Calculated properties

- ordered In₀.₂₅Al₀.₅Ga₀.₂₅As₀.₇₅Sb₀.₂₅ (010) [Cm, No. 8], slab thickness = 6.2 Å: GGA-PBEsol electron affinity 4.87 eV
- ordered Hf₀.₅Ti₀.₅O₂ (100) [Pmn2₁, No. 31], slab thickness = 3.9 Å: GGA-PBEsol electron affinity 3.41 eV
- MoSeTe [Pm], sheet, 1 layer: rSCAN electron affinity 3.76 eV
- Al₂O₃, slab cut parallel to the (100) plane, around 12 angstroms thick, outermost aluminum swapped out for indium: LAK electron affinity 2.92 eV
- ZrSe₃ [P2₁/m, No. 11], nanosheet, 2L: LDA+SOC electron affinity 5.15 eV
- Bi2O2Se [I4/mmm], (101) surface, 3.7 Å film: GGA-PBEsol electron affinity 3.45 eV
- InGaNAs (112̄0) [P3m1, No. 156], slab thickness = 7.5 Å: GGA-PBEsol electron affinity 4.53 eV
- α-SnO, nanosheet, 2L: vdW-DF-cx electron affinity 3.37 eV [measured: SnO (P4/nmm): electron affinity 3.8 eV (printed film about 4 nm thick, UPS)]
- AlN, slab cut parallel to the (110) plane, ca. 9 Å thick: PBE+D3 electron affinity 3.53 eV
- ordered Sn₀.₂₅Ge₀.₇₅ (112̄0) [R3m, No. 160], H-terminated 4.2 Å slab: revPBE+D3(BJ) electron affinity 3.28 eV
- galena (PbS) [Fm-3m], (110) surface, 4.2 Å film: GGA-PBE electron affinity 2.89 eV [measured: PbS (Fm-3m): electron affinity 4.6 eV (300 K)]
- InTe [P63/mmc], sheet, 1 layer: r²SCAN+D3(BJ) electron affinity 3.71 eV